Computed values

a-In–Ga–Zn–O with cation ratio In:Ga:Zn = 1:2:1, O atom (bonded to 1 In and 2 Ga; 2.57 Å from the defect) at an O vacancy (charge +2; the missing O was bonded to 2 Ga and 1 Zn; nearest metals Zn at 2.1 Å, Ga at 2.3 Å, Ga at 2.9 Å, Ga at 3.0 Å and Zn at 3.7 Å) | DFT-r2SCAN (remark: such values missed their lab check; a learned potential made the glass) | quadrupole coupling C_Q of ¹⁷O 5.13 MHz | field-gradient asymmetry η 0.29
TiSi2(C54)(001), rearranged from the bare surface, at 11.5 adsorbed O per nm², 1.57 nm² cell | r²SCAN+rVV10 (remark: a rebuilt layer, which a real surface needn't reach; from a provisional projection; r2SCAN+rVV10's magnetism here may be an artefact) | mean ICOHP of the intact back bonds to Si before the modification (lifted surface Ti bonded to 4 O of the added atoms) -1.80 eV | mean ICOHP of the intact back bonds to Si after the modification (lifted surface Ti bonded to 4 O of the added atoms) -1.61 eV
a-SiC:H (42 at.% H, Si40C44H60), reaction Si-C + HBr → Si-Br + H-C of one molecule with one Si-C bond, at one 1.89 Å bond picked for a low product, with the attacked Si bonded to 4 C, and the leaving C to 1 H and 3 Si at angles of 84°, 113° and 116° to the bond, at the transition state | r²SCAN+rVV10 (remark: the glass is a bond-switching model) | imaginary wavenumber with the rest of the glass held still 689 cm-1 | distance from the attacked Si to the leaving C 2.14 Å | distance from the attacked Si to the molecule's Br 3.19 Å | distance from the molecule's Br to the transferred H 1.82 Å | distance from the leaving C to the transferred H 1.37 Å
dinickel silicide (Ni2Si) [Pnma], vacancy-mediated sodium diffusion, on Ni's site, paired with a vacancy of Ni, axes b < a < c | RPBE on r²SCAN geometries (remark: not checked against measurements; activation energies built on it missed their lab check) | migration barrier (along [100]) 1.33 eV | upper bound on the migration barrier (within the (001) plane) 1.53 eV | upper bound on the migration barrier (in all three dimensions) 1.66 eV | top of the highest hop in which the guest moves (above the lowest guest-vacancy pair) 1.10 eV
SiH3Cl* → SiH3* + Cl* step on Si-terminated NbSi2(10-12) at a N(CH3)2 precoverage of 3.9 nm⁻², 1.53 nm² cell | harmonic transition-state theory on r²SCAN+rVV10//rev-vdW-DF2 (remark: the same calculation in rev-vdW-DF2 missed its lab check on clean surfaces' barriers; the layer rearranges into a higher form than its reference, and a lower one may exist; any barrier to entering the layer is left out; only an estimate, as no saddle converged) | log10 of the reaction probability per collision from the gas (300 °C, if the layer doesn't block it) -2.6
clean AlN(10-10), reaction N2H4(g) → NH2* + NH2* (dissociative adsorption; NH2 goes to the Al atom and NH2 to the N atom) at two top atoms that face each other across a trough (bare Al and bare N), 1.23 nm² cell | RPBE//r²SCAN+rVV10 (remark: r2SCAN+rVV10 missed its lab check on barriers) | activation barrier (from the adsorbed state) 2.28 eV | transition-state energy (relative to the separated reactants) 0.47 eV | reverse barrier 1.90 eV
a-Al2O3 with OH coverage of 7.2 nm⁻², C atom (in a molecule with no bond to the surface; bonded to 2 H, C and Ru; one of 2 alike) of intact adsorbed (2,4-dimethylpentadienyl)(ethylcyclopentadienyl)ruthenium, coverage 0.90 per nm² | PBEsol ΔSCF on r²SCAN+rVV10 geometries (remark: its lab check passed, but had no case like this; one small patch, and a learned potential made the glass; the surface is metastable, as it has a lower form) | core-level C 1s binding energy (from the vacuum level of the adsorbate-free surface, calibrated to one measured line) 288.86 eV
a-InGaZnO4 surface at a coverage of 6.9 OH/nm², band of the Ga-O stretch of O bonded to Ga and Mo (mixed with the Mo-O stretch of O bonded to Ga and Mo; one mode per cell) at the reacting site after the step O-H* + MoO2Cl2 → O-MoO2Cl* + HCl, 1.2 nm² cell | r²SCAN+rVV10 (remark: not checked against measurements; one small patch, and a learned potential made the glass; the product may have lower forms; less sure, as it couples to atoms that were held) | infrared intensity (per cell, field normal to the surface) 5.3 km/mol
beta-trisilicon tetranitride, titanium replacing silicon complexed with carbon replacing silicon, charge +1, spin 1/2, about C1 symmetry, nucleus: N with 2 Si at 1.72 Å, with the most spin | r²SCAN on HSE06 geometries | quadrupole coupling eQVzz/h of ¹⁴N 4.91 MHz | net spin on the atom (in its Voronoi cell) 0.753 electrons
monolayer-F-covered 4H-SiC(000-1), one F per top-layer C atom, etch step (*Si)3CF + F(g) → (*Si)2CF2 + *Si• (F• breaking the C-Si back bond, from the C side), 0.98 nm² cell | r²SCAN+rVV10 (remark: not checked against measurements; on the hexagonally stacked one of this polytype's two terraces) | adsorption energy before reaction (negative if bound) -0.11 eV
(101)-oriented alpha-cristobalite SiO2 with 4.9 Q3 Si-OH surface sites per nm², band of the Si-O stretch of OH bonded to Si (mixed with the bend of OH bonded to Si; motion of the slab's own bonds; the lower in wavenumber of 2 such; one mode per cell) at the reacting site after the step O-SiMe3* + SiH2Cl2 → O-SiH2Cl* + SiMe3Cl (earlier: SiMe3(NMe2) binds at O-H and loses NMe2 as HNMe2), 1.6 nm² cell | r²SCAN+rVV10 (remark: the product may have lower forms) | mean length of the stretching bonds 1.628 Å | Cartesian force constant between the bond's two atoms (along the bond) 26.5 eV/Å² | share of the named motion in the band 39 %
hafnium zirconate (HfZrO4) [Pc], oxygen-site vacancy complexed with silicon replacing hafnium, on the O site with 2 Hf + 1 Zr neighbours at a mean 2.11 Å, net spin 1 μB at charge +1 and 0 μB at charge 0, in a metastable form at charge +1 | DFT-HSE06 (remark: it has rearranged away from the named sites; one charge is never the lowest (negative U); the host also self-traps holes; such values missed their lab check) | emission width at 0 K (hole capture at charge 0) 0.55 eV
B-doped Σ13 (431)[-111] symmetric tilt grain boundary in bcc W, one solute atom per 1.02 nm² | DFT-r2SCAN (remark: not checked against measurements) | free-surface segregation energy from an interstitial site in bulk W (negative if bound) (solute left where the cleavage finds it) -2.66 eV
m-hafnium(IV) oxide, tantalum replacing hafnium complexed with tin replacing hafnium, charge 0, spin 1/2, about C1 symmetry, nucleus: O with 2 Hf at 2.03 to 2.10 Å and 1 Sn at 2.05 Å, 2.05 Å from the atom with the most spin | DFT-HSE06 (remark: this charge is never the stable one) | isotropic ¹⁷O hyperfine coupling a -61.0 MHz | axial ¹⁷O hyperfine coupling b (A∥ = a + 2b) -8.93 MHz | quadrupole coupling eQVzz/h of ¹⁷O -2.43 MHz | field-gradient asymmetry η 0.65 | net spin on the atom (in its Voronoi cell) 0.056 electrons | net s spin on the atom (in its PAW sphere) 0.007 electrons
Mo(acac)3 adsorbed on Mo(110) precovered with 14.3 Zn per nm², 1.75 nm² cell, acac: acetylacetonate | optB88-vdW//rev-vdW-DF2 (remark: the same calculation in rev-vdW-DF2 missed its lab check on clean surfaces) | adsorption energy (negative if bound) -0.90 eV
anatase TiO2/ZrO2 (100) superlattice, 2 and 2 cation planes in turn, stress-free, space group P2/c, the ideal anatase cell's axes, single domain at 0 K and fixed strain | r²SCAN+rVV10 with PBEsol's Born charges and ε∞ (remark: this method missed its lab check) | mean static permittivity 36.6 | static permittivity normal to the layers 27.3 | static permittivity along a 27.3 | static permittivity along b 57.1 | static permittivity along c 25.4
V_O + 2H defect close to the Al2O3/GaN(0001) interface, 2.7 Å into the amorphous Al2O3 from interface 1, the Ga face, (0001), of GaN against Al2O3 | HISS (remark: one site in one model; a metastable level in HSE06; the passivant doesn't stay bonded at the defect; the defect moves or rebonds away from this site; the same calculation in HSE06 missed its lab check) | transition level above valence band of GaN (+3/+2) 0.44 eV
SrTiO3 in non-crystalline form, reaction Ti-O + NH3 → Ti-NH2 + H-O of one molecule with one Ti-O bond, at one 1.98 Å bond picked for a low transition state and for a low product, with the attacked Ti bonded to 5 O, and the leaving O to 3 Ti and 1 Sr at angles of 96°, 107° and 156° to the bond | r²SCAN+rVV10 (remark: a learned potential made the glass; other bonds change too; the attacked bond doesn't fully break) | zero-point correction to the transition-state energy (relative to the free gas and the empty glass) 0.00 eV | zero-point correction to the reaction energy (from the free gas and the empty glass) 0.11 eV
a-In–Ga–Zn–O with cation ratio In:Ga:Zn = 3:1:2, In atom (bonded to 6 O; 3.68 Å from the defect) at interstitial H (charge -1; as a hydroxyl; nearest metals Ga at 2.3 Å, Zn at 2.6 Å, In at 2.7 Å, Ga at 2.8 Å and In at 2.8 Å) | DFT-r2SCAN (remark: not checked against measurements; a learned potential made the glass; it may ionize in a larger cell; metals trap two of the electrons, and in HSE06 such forms are almost never as stable as charge +1; without the cell's charged background, about 0.2 eV higher per unit of positive charge; with the core hole its sign may differ) | initial-state In 1s binding-energy shift (relative to its element's mean in the defect-free film) -0.14 eV | initial-state In 1s binding-energy shift (relative to the same atom without the defect) -0.24 eV
polar orthorhombic (Pca21) Hf0.5Zr0.5O2 with Gd on 12.5% of the cation sites and compensating vacancies on 3.12% of the O sites, (001) film at +2% biaxial strain, one quasi-random Hf14Zr14Gd4O62 cell, uniform polarization reversal with the polar and spacer layers swapping roles | r²SCAN+rVV10 (remark: this method missed its lab check; real films switch at far lower fields) | intrinsic coercive field from the path's steepest slope (forward) 8.8 MV/cm | intrinsic coercive field from the path's steepest slope (backward) 1.9 MV/cm
TiN(111) with NH adsorbed at 100% of the lattice positions that the next N atoms would occupy, O atom (in CO2; bonded to C, and to 3 Ti of the surface) of reacted CO2 (turned into CHNO2 (with NH from the slab, on Ti)), coverage 1.08 per nm² | PBEsol ΔSCF on r²SCAN+rVV10 geometries (remark: not checked against measurements; an idealized termination; other products may be lower) | core-level O 1s binding-energy shift (relative to O bonded to C in gaseous CO2, after adding the adsorbate-free surface's work function) -7.20 eV
Ru [P63/mmc], solute W on the (0001) surface, unreconstructed, with the B step (close-packed, with a triangular microfacet), on the vicinal (01-19) surface with terraces 10.5 Å wide on average, between A and B steps in turn, one W per 8.1 Å of step, with W in place of a top-layer Ru atom in the terrace's middle | r²SCAN+rVV10 on rescaled PBEsol geometries | magnetic moment of W 0.0 μB
amorphous In-Ga mixed oxide with a molar In-to-Ga ratio of 1:5, Ga atom (bonded to 5 O; 3.56 Å from the defect) at an O vacancy holding one H (charge -1; as H on metal; the missing O was bonded to 4 Ga; nearest metals Ga at 1.4 Å, Ga at 1.8 Å, Ga at 2.3 Å, Ga at 2.5 Å and Ga at 3.3 Å) | LAK on r²SCAN geometries (remark: such values missed their lab check; a learned potential made the glass; it may ionize in a larger cell; metals trap two of the electrons, and in HSE06 such forms are almost never as stable as charge +1; the sign means little, as η is near 1) | quadrupole coupling C_Q of ⁷¹Ga -22.8 MHz
am-Ga2O3, Ga atom (with a share of the trapped electrons; neighbours O at 1.95, 1.97 and 2.05 Å; nearest metal Ga at 2.46 Å; 1.43 Å from the defect) at an O vacancy (charge 0; the missing O was bonded to 3 Ga; nearest metals Ga at 1.4 Å, Ga at 1.5 Å, Ga at 2.8 Å, Ga at 3.2 Å and Ga at 3.3 Å) | r²SCAN ΔSCF (remark: not checked against measurements; a learned potential made the glass) | core-level Ga 2p binding-energy shift (relative to its element's mean in the defect-free film) 0.04 eV
diamond cubic Si [Fd-3m], Au on Si's site next to interstitial Cr, charge -1, spin 2, about Cs symmetry, nucleus: Cr with 9 Si at 2.48 to 2.80 Å and 1 Au at 2.59 Å, part of the defect and with the most spin | DFT-HSE06 (remark: transition-metal guests' couplings missed their lab check; sensitive to the k-mesh; rough, as it's sensitive to the k-mesh; the orbital term is left out, and may be large) | principal ⁵³Cr hyperfine value (smallest in size) 9.33 MHz | principal ⁵³Cr hyperfine value (middle in size) 12.5 MHz | principal ⁵³Cr hyperfine value (largest in size) 13.7 MHz | core-polarization part of the isotropic ⁵³Cr hyperfine coupling 50.7 MHz
the reaction SiH2CH3* → SiHCH3* + H* on Si-terminated HfSi(210) (axes b < c < a) | r²SCAN+rVV10//rev-vdW-DF2 (remark: the same calculation in rev-vdW-DF2 missed its lab check) | activation barrier from the adsorbed reactant 0.31 eV
one In adatom on freestanding perfect 1H-MoS2 monolayer with the in-plane lattice expanded by 4% biaxially | rev-vdW-DF2 on r²SCAN+rVV10 geometries (remark: the same calculation in r2SCAN+rVV10 missed its lab check) | binding energy (at its deepest site, against the free atom, positive if bound) 1.87 eV | energy relative to the free atom (at the transition state for passing through) 2.80 eV
gaseous InH2(NHtBu), name: (tert-butylamido)dihydridoindium | binary-encounter-Bethe (BEB) theory on G0W0 levels//ωB97X-D3(BJ) (remark: not checked against measurements) | electron-impact ionization rate coefficient (Maxwellian electrons, kT = 2 eV) 5.7e-16 m³/s | electron-impact ionization rate coefficient (Maxwellian electrons, kT = 3 eV) 4.3e-15 m³/s | electron-impact ionization rate coefficient (Maxwellian electrons, kT = 5 eV) 2.7e-14 m³/s | electron-impact ionization rate coefficient (Maxwellian electrons, kT = 10 eV) 1.4e-13 m³/s
Fe_3 cluster on the clean RuO2(110) surface, lowest form found, unreacted with the surface | RPBE (remark: the same calculation in r2SCAN+rVV10 missed its lab check; rests on an intact structure that is metastable against reacting with the surface; the slab's magnetism may be an artefact) | binding energy per atom against isolated adatoms (positive if bound) 0.09 eV | energy to detach one atom as an isolated adatom 0.38 eV | energy per atom relative to the bulk metal 0.84 eV | binding energy per atom against free atoms (positive if bound) 3.43 eV
H-terminated Ge(111) (one H per surface Ge atom), etch step (*Ge)SiHCl2 + HF(g) → *GeH + SiHCl2F(g) (HF breaking the last Si-Ge back bond), 1.25 nm² cell | r²SCAN+rVV10 (remark: its k-points omit Γ, so the gap may be too wide) | theoretical gap of the thin slab with its surface states (before the step) 1.49 eV | theoretical gap of the thin slab with its surface states (at the transition state) 1.50 eV | theoretical gap of the thin slab with its surface states (after the step, with any gaseous product gone) 1.49 eV
hydroxylated (0001) slab of wurtzite ZnO (bridging OH: 5.6 nm⁻²), surface Zn atom (bonded to 5 O, and to Cl of the adsorbate; 1.0 Å below the adsorbate-free surface's top heavy atom) beside intact adsorbed BCl3, coverage 0.92 per nm² | HSE06 ΔSCF on r²SCAN+rVV10 geometries (remark: its lab check passed, but had no case like this; the slab has an unscreened polarization field; the slab's own field lowers the top's lines by roughly 0.2 eV against the substrate's; its calibration, in a metal, may not carry over; at best metastable, as a reacted form is lower; a bond of the surface opens) | core-level Zn 2p3/2 binding energy (from the vacuum level of the adsorbate-free surface, calibrated to one measured line) 1024.08 eV
aluminium arsenide (AlAs), arsenic-site vacancy complexed with carbon replacing arsenic, charge 0, Cs symmetry, local vibrational mode: the 9th highest of 11 found about its light atoms, mostly of atoms other than the defect's C, in a phonon gap | DFT-r2SCAN (remark: its lab check passed, but had no case like this; the defect has a further local mode, which wasn't calculated) | isotope shift of the harmonic wavenumber (¹³C in place of ¹²C at the defect's C) -1.1 cm-1